First-principles data

| formula | space group | system | method | surface formation energy [J/m2] |
|---|---|---|---|---|
| CoCu3 | Fm-3m | (110) surface, 6.1 Å film | PBE | 1.51 |